DFT results

Within r²SCAN, NiCu3 in I4/mmm is found to have a phonon energy at 50% accumulation of the 77 K electrical resistivity of 18 meV.

Within r²SCAN, CuInSiS4 in I-4, no. 82 is found to have an ordinary refractive index of 2.502 and a nc of 2.476.